Task: estimate the rev-vdW-DF2 on r2SCAN+rVV10 geometries result for single cobalt adatom on suspended monolayer GaS without defects (remark: not checked against measurements).
Answer: cross-layer diffusion barrier from the global-minimum site 1.82 eV

Task: estimate the HSE06+rVV10 on r2SCAN+rVV10 geometries result for Fe single atom on a free-standing 1H-MoTe2 monolayer with a single O-for-Te substitution in the top Te layer (remark: not checked against measurements; assumes that the spin changes freely).
Answer: cross-layer diffusion barrier from the global-minimum site 1.59 eV

Q: What does r2SCAN+rVV10 give for In adatom on free-standing 1H-MoTe2 monolayer with a Mo monovacancy (remark: not checked against measurements; assumes that the spin changes freely; leaving the opening costs more)?
A: The cross-layer diffusion barrier from the global-minimum site is 1.87 eV.

Task: estimate the r2SCAN+rVV10 result for one gallium atom on an unsupported 1T-phase SnS2 monolayer with one sulfur vacancy on the upper side (remark: not checked against measurements).
Answer: cross-layer diffusion barrier from the global-minimum site 1.72 eV

Task: estimate the RPBE on r2SCAN+rVV10 geometries result for single Ta adatom on a free-standing pristine 1H-MoSe2 monolayer (remark: not checked against measurements; the top is a crossing of two electronic states; the highest hop lies on one face, not in the crossing; a lower state that displaces an atom of the sheet isn't counted).
Answer: cross-layer diffusion barrier from the global-minimum site 1.61 eV

Q: What does HSE06+rVV10 on r2SCAN+rVV10 geometries give for Mo single atom on a free-standing 1H-WSe2 monolayer with a single O-for-Se substitution in the top Se layer (remark: not checked against measurements; assumes that the spin changes freely; a lower state that displaces an atom of the sheet isn't counted)?
A: The cross-layer diffusion barrier from the global-minimum site is 1.79 eV.

Q: What does HSE06+rVV10 on r2SCAN+rVV10 geometries give for Ti single atom on a free-standing 1H-MoTe2 monolayer with a single O-for-Te substitution in the top Te layer (remark: not checked against measurements; assumes that the spin changes freely)?
A: The cross-layer diffusion barrier from the global-minimum site is 4.16 eV.

Task: estimate the RPBE on r2SCAN+rVV10 geometries result for single Hf atom on freestanding pristine monolayer 1T-PtS2 (remark: not checked against measurements).
Answer: cross-layer diffusion barrier from the global-minimum site 2.87 eV

Task: estimate the RPBE on r2SCAN+rVV10 geometries result for Y adatom on a free-standing 1H-MoTe2 monolayer with a V_Te2 column vacancy (top and bottom Te of the same column missing) (remark: not checked against measurements; leaving the opening costs more).
Answer: cross-layer diffusion barrier from the global-minimum site 0.81 eV

Task: estimate the HSE06+rVV10 on r2SCAN+rVV10 geometries result for one manganese atom on an unsupported 1T-phase SnS2 monolayer with one sulfur vacancy on the upper side (remark: not checked against measurements; assumes that the spin changes freely; a lower state that displaces an atom of the sheet isn't counted).
Answer: cross-layer diffusion barrier from the global-minimum site 2.60 eV

Task: estimate the rev-vdW-DF2 on r2SCAN+rVV10 geometries result for one Ru atom on suspended graphene with a H-saturated double vacancy, each of its 4 edge atoms bearing one H (remark: not checked against measurements; leaving the opening costs more; a lower state that displaces an atom of the sheet isn't counted).
Answer: cross-layer diffusion barrier from the global-minimum site 1.31 eV

Q: What does rev-vdW-DF2 on r2SCAN+rVV10 geometries give for Ir single atom on a free-standing 1H-WSe2 monolayer with a single O-for-Se substitution in the top Se layer (remark: not checked against measurements; the saddle is unconfirmed)?
A: The cross-layer diffusion barrier from the global-minimum site is 2.04 eV.

Task: estimate the rev-vdW-DF2 on r2SCAN+rVV10 geometries result for one W atom on free-standing monolayer 1H-MoS2 with a 21.8° tilt boundary of pentagons and heptagons, with Mo-Mo bonds (remark: not checked against measurements; leaving the opening costs more).
Answer: cross-layer diffusion barrier from the global-minimum site 0.54 eV

Task: estimate the RPBE on r2SCAN+rVV10 geometries result for single Sr atom on freestanding pristine monolayer 1T-SnS2 (remark: not checked against measurements).
Answer: cross-layer diffusion barrier from the global-minimum site 2.05 eV

Q: What does RPBE on r2SCAN+rVV10 geometries give for one Ru atom on free-standing pristine monolayer GaS (remark: not checked against measurements; the highest hop lies on one face, not in the crossing)?
A: The cross-layer diffusion barrier from the global-minimum site is 3.11 eV.

Q: What does HSE06+rVV10 on r2SCAN+rVV10 geometries give for single Zn atom on suspended 1H-MoS2 monolayer with a 21.8° 5-7 tilt grain boundary having S-S bonds (remark: not checked against measurements; the saddle is unconfirmed)?
A: The cross-layer diffusion barrier from the global-minimum site is 0.96 eV.

Task: estimate the rev-vdW-DF2 on r2SCAN+rVV10 geometries result for single Re adatom on a free-standing pristine 1H-WSe2 monolayer (remark: not checked against measurements; a lower state that displaces an atom of the sheet isn't counted).
Answer: cross-layer diffusion barrier from the global-minimum site 1.15 eV

Task: estimate the HSE06+rVV10 on r2SCAN+rVV10 geometries result for Ta on free-standing 1L h-BN with a V_B whose 3 under-coordinated rim atoms are replaced by O (remark: not checked against measurements; assumes that the spin changes freely).
Answer: cross-layer diffusion barrier from the global-minimum site 1.81 eV

Q: What does HSE06+rVV10 on r2SCAN+rVV10 geometries give for one Al atom on free-standing monolayer 1H-MoS2 with two S vacancies, one in each face and as close as they can be, at 2% biaxial tension (remark: not checked against measurements)?
A: The cross-layer diffusion barrier from the global-minimum site is 1.72 eV.

Q: What does HSE06+rVV10 on r2SCAN+rVV10 geometries give for Pt adatom on free-standing 1H-MoS2 monolayer with a Mo monovacancy (remark: not checked against measurements; leaving the opening costs more)?
A: The cross-layer diffusion barrier from the global-minimum site is 1.02 eV.

Q: What does RPBE on r2SCAN+rVV10 geometries give for one Ti atom on free-standing pristine monolayer GaS (remark: not checked against measurements; the highest hop lies on one face, not in the crossing; a lower state that displaces an atom of the sheet isn't counted)?
A: The cross-layer diffusion barrier from the global-minimum site is 0.98 eV.

Task: estimate the r2SCAN+rVV10 result for one Zn atom on free-standing graphene with a divacancy (remark: not checked against measurements).
Answer: cross-layer diffusion barrier from the global-minimum site 3.33 eV

Task: estimate the HSE06+rVV10 on r2SCAN+rVV10 geometries result for one Au atom on suspended single-layer 1H-WS2 with a vacancy cluster of one W plus three nearest-neighbour S atoms, cut from the top face (remark: not checked against measurements; leaving the opening costs more).
Answer: cross-layer diffusion barrier from the global-minimum site 0.64 eV

Task: estimate the HSE06+rVV10 on r2SCAN+rVV10 geometries result for single Ni atom on suspended single-layer GaS with one V_S in the top face (remark: not checked against measurements).
Answer: cross-layer diffusion barrier from the global-minimum site 2.86 eV